Calculated properties

Formula; Symmetry; System; Theory; Remark; E_form [eV]
Ga2Al4AsSb5; C2; V_Sb^0 (site 1 of 5), supercell size: 36 atoms, reference: pure elements; DFT (PBEsol); -; 3.03
Sc3PdAg3O8; C2/m; V_O^0 (next to 1 Ag, 1 Pd and 2 Sc), supercell size: 30 atoms, reference: pure elements; hybrid DFT (HSE06); doubtful: it includes the strain energy of another functional's geometry; 1.80
Cd7HgSe7Te; Cm; V_Se^0 (site 6 of 7), supercell size: 32 atoms, reference: pure elements; PET-OMat-S (machine-learned potential); -; 1.66
PdCuZn2; P4/mmm; V_Pd^0, supercell size: 32 atoms, reference: pure elements; DFT (LDA); doubtful: it includes the strain energy of another functional's geometry; 2.41
WGeSi; I4mm; V_W^0 (next to 5 Ge and 5 Si), supercell size: 36 atoms, reference: pure elements; hybrid DFT (HSE06); doubtful: it includes the strain energy of another functional's geometry; 3.06
Ga3Al4P6As; R3m; Ga_Al^0 (site 3 of 4), supercell size: 56 atoms, reference: pure elements; r²SCAN+rVV10; -; 0.45
HfTiMoNi; F-43m; neutral Ni-on-Ti antisite, 32-atom cell, from the pure elements; DFT (r2SCAN); -; 1.65
CaCu4Si3; P4/mmm; V_Si^0 (5-fold site), supercell size: 32 atoms, reference: pure elements; PET-OMat-S (machine-learned potential); -; 1.82